Calculated properties

At the r²SCAN-D4//ωB97X-D3(BJ) level, the gas-phase dissociative electron attachment e⁻ + PhEt → C8H9 (SMILES C[CH]c1ccccc1) + H⁻ (parent molecule: ethylbenzene) (remark: not checked against measurements) shows a thermochemical threshold E$_{th}$(0 K) of 2.75 eV.